First-principles data

formula	case	functional	remark	area-normalised count of contacts from film oxygen to electrode gold [per nm²]	minimum d(O–Au) across the interface (film O, electrode Au) [Å]	average O–Au contact length (O in the film, Au in the electrode) [Å]	area-normalised count of contacts from film titanium to electrode gold [per nm²]	minimum d(Ti–Au) across the interface (film Ti, electrode Au) [Å]	average Ti–Au contact length (Ti in the film, Au in the electrode) [Å]
a shorted capacitor of tetragonal (P4mm) PbTiO3 (001) between Au(001) electrodes	17 cation planes thick, ending in TiO2, fcc Au strained to fit the film, abrupt single-domain model, at the interface that the polarization points away from	r2SCAN+rVV10	not checked against measurements; the electrode is strained by up to 5.7%	13.3	2.27	2.27	26.6	3.21	3.21